Computed values

Within r2SCAN, La$_{3}$AgSn$_{3}$ (C2/m, monoclinic) is found to have a density of 7.02 g/cm3, a formation energy with respect to competing phases of 27 meV/atom, a cohesive energy of 4.28 eV atom⁻¹ and a total density of states (TDOS) at E$_{F}$ of 0.46 per eV per atom.